Simulation summary

According to r2SCAN meta-GGA, a Zn atom (bonded to 4 O; 3.42 Å from the defect) at interstitial H (charge -1; as H on metal; nearest metals Zn at 1.5 Å, Zn at 2.0 Å, Zn at 2.7 Å, Zn at 2.8 Å and Zn at 3.0 Å) in amorphous GaZnO_x (Ga/Zn = 1/5) (remark: not checked against measurements; a learned potential made the glass; usually not the lowest form at this charge; without the cell's charged background, about 0.2 eV higher per unit of positive charge; with the core hole its sign may differ) has a ΔEB(Zn 1s, initial state) with respect to the pristine-film Zn average of 0.01 eV and a ΔEB(Zn 1s, initial state) with respect to the same site in the defect-free cell of -0.25 eV.

According to r2SCAN meta-GGA, a Zn atom (bonded to 4 O; 2.50 Å from the defect) at two interstitial H from a split H2 (charge 0; as one H on metal and a hydroxyl; the metals nearest to either H are In at 1.9 Å, Zn at 2.4 Å, Zn at 2.4 Å, Zn at 2.5 Å and Zn at 2.5 Å) in amorphous oxide with a metal composition of In:Ga:Zn = 2:1:2 (remark: not checked against measurements; a learned potential made the glass; with the core hole its sign may differ) has a ΔEB(Zn 1s, initial state) with respect to the pristine-film Zn average of 0.52 eV and a ΔEB(Zn 1s, initial state) with respect to the same site in the defect-free cell of 0.41 eV.

According to r2SCAN meta-GGA, a Zn atom (bonded to 5 O; to 4 O without the defect; 3.72 Å from the defect) at an O vacancy (charge +2; the missing O was bonded to 2 In and 1 Ga; nearest metals In at 2.0 Å, Ga at 2.1 Å, Ga at 2.5 Å, In at 2.7 Å and Ga at 3.3 Å) in amorphous InGaZnO4 generated with a cooling rate of 3 K/ps (remark: not checked against measurements; a learned potential made the glass; without the cell's charged background, about 0.2 eV higher per unit of positive charge; with the core hole its sign may differ) has a ΔEB(Zn 1s, initial state) with respect to the pristine-film Zn average of 0.20 eV and a ΔEB(Zn 1s, initial state) with respect to the same site in the defect-free cell of 0.25 eV.

According to r2SCAN meta-GGA, a Zn atom (bonded to 4 O; 3.28 Å from the defect) at interstitial H (charge -1; as a hydroxyl; nearest metals Ga at 2.4 Å, Zn at 2.5 Å, Zn at 2.5 Å, Ga at 2.8 Å and Ga at 3.0 Å) in amorphous GaZnO_x (Ga/Zn = 1/1) (remark: not checked against measurements; a learned potential made the glass; metals trap two of the electrons; without the cell's charged background, about 0.2 eV higher per unit of positive charge; with the core hole its sign may differ) has a ΔEB(Zn 1s, initial state) with respect to the pristine-film Zn average of 0.17 eV and a ΔEB(Zn 1s, initial state) with respect to the same site in the defect-free cell of 0.15 eV.